First-principles data

According to HLE17, the (101) surface of CaWO4 (space group I41/a) (4.7 Å film) has an ionization energy of 8.96 eV.